Simulation summary

Sr2YCu3O6, (101) film, about 11 Å thick (on the ordered crystal's own axes) by DFT-PBEsol => vacuum work function 3.6 eV
CuAg4 (space group P4/nmm, #129), (100) facet, 11.4 Å film by DFT-HSE06 => vacuum work function 4.1 eV
Zr2TiC2 (space group C2/m), (010) surface, 4.7 Å film by DFT-r2SCAN => vacuum work function 3.5 eV
Sn6Ru4Sc (space group I-42m, #121), (001) facet, 9.8 Å film by DFT-HSE06 => vacuum work function 4.8 eV
CoAuS2 (space group R-3m, #166), (10-10) facet, 4.8 Å film by DFT-HSE06 (remark: doubtful) => vacuum work function 5.7 eV
CoCu3Al6 (space group P3m1), (11-20) surface, 8.1 Å film by DFT-r2SCAN => vacuum work function 4.7 eV
Ni3Co4Fe (space group R3m, #160), (11-20) facet, 3.7 Å film by DFT-r2SCAN => vacuum work function 4.2 eV
Na2TaVSe4 (space group P-6m2), (11-20) surface, 8.6 Å film by optPBE-vdW => vacuum work function 4.3 eV
Pd2AgCuIn (space group R3m), (11-20) surface, 4.3 Å film by N12 => vacuum work function 4.1 eV
AgBrCl, isolated sheet by DFT-r2SCAN (remark: doubtful) => vacuum work function 6.5 eV
VCo3Ni3 (space group P63/m), (10-10) surface, 11.4 Å film by r2SCAN+rVV10 (remark: doubtful) => vacuum work function 4.7 eV
Ag3NiHf2 (space group P4mm, #99), (110) facet, 4.8 Å film by DFT-HSE06 => vacuum work function 4.2 eV
ordered Ta0.6Nb0.4W (space group P2/m, #10), (110) facet, 4.7 Å film by optPBE-vdW => vacuum work function 4.2 eV
ScCaSe2 (space group R-3m, #166), (10-10) facet, 3.4 Å film by DFT-HSE06 => vacuum work function 3.9 eV
Rh2KP2 (space group I4/mmm, #139), (100) facet, 7.8 Å film by DFT (LDA) => vacuum work function 4.6 eV
CsCl-type YAl, (110) facet, 10.1 Å film by DFT-PBEsol => vacuum work function 3.3 eV
Ni2YSb2, (100)-oriented film, about 9 Å thick (on the ordered crystal's own axes), with Cu for the outermost Ni by DFT-HSE06 => vacuum work function 4.3 eV
Cu3Ag (space group P4/mmm, #123), (110) facet, 5.7 Å film by DFT-PBEsol => vacuum work function 4.7 eV
ordered PdGe0.5Si0.5 (space group P4mm, #99), (110) facet, 19.3 Å film by DFT-PBEsol => vacuum work function 4.7 eV
CuPt3Sc3Ge2 (space group P-62m, #189), (10-10) facet, 17.0 Å film by DFT-PBEsol => vacuum work function 3.9 eV
MnAu3 (space group I4/mmm), (100) surface, 8.0 Å film by DFT-HSE06 => vacuum work function 4.6 eV
Rh5Hf4Sc (space group P4/mmm, #123), (101) facet, 12.6 Å film by HSE12s => vacuum work function 3.6 eV
MgPd3Au3 (space group P63/m), (10-11) surface, 7.6 Å film by vdW-DF3-opt2 => vacuum work function 4.8 eV
Ni2La3N3P2 (space group I4/mmm, #139), (100) facet, 5.7 Å film by DFT-HSE06 => vacuum work function 2.4 eV
ordered YGa0.2Al0.8 (space group P4/mmm, #123), (110) facet, 5.0 Å film by HSE12s => vacuum work function 3.1 eV
CuPd2Sc3 (space group P-3m1, #164), (10-10) facet, 11.9 Å film by DFT-r2SCAN => vacuum work function 3.3 eV
RhMn4Ta5 (space group P4/mmm, #123), (101) facet, 11.8 Å film by r2SCAN+rVV10 => vacuum work function 4.1 eV
NbZr2CN2 (space group I4/mmm, #139), (110) facet, 9.0 Å film by DFT (LDA) => vacuum work function 2.7 eV
AgMg2Sr, (001)-oriented film, about 13 Å thick by DFT-PBEsol => vacuum work function 3.3 eV
Mg3Au2In (space group P4/mmm), (101) surface, 12.5 Å film by HSE03+SOC => vacuum work function 3.9 eV
RhPd4Ni4 (space group I4/mmm), (110) surface, 5.6 Å film by DFT-r2SCAN => vacuum work function 4.7 eV
Rh3TiHf2 (space group P4/mmm, #123), (101) facet, 8.8 Å film by DFT-PBEsol => vacuum work function 4.1 eV